DFT results

With HSE06, we obtain for LiInAlSi2N5 [P21] a volume of 10.7 Å³ per atom.
With r²SCAN+rVV10, we obtain for rock-salt BaSe [Fm-3m] a density of 4.98 g/cm³, an energy above competing phases of -340 meV/atom and a cohesive energy of 4.86 eV/atom. In experiments on it, the density is 4.937 g/cm³ and the cohesive energy is 191 kcal/mol, or 4.14 eV per atom (298 K).
Calculations on InSiPS$_{2}$ [P222, No. 16] with r²SCAN+rVV10 yield a density of 3.22 g/cm³, an energy above competing phases of 26 meV/atom and a cohesive energy of 4.00 eV/atom.
With r2SCAN, we obtain for MnCo3Ga4 [I4/mmm] a density of 8.62 g/cm³, an energy above competing phases of 95 meV/atom, a cohesive energy of 3.72 eV/atom and a states at Fermi level of 0.35 per eV per atom.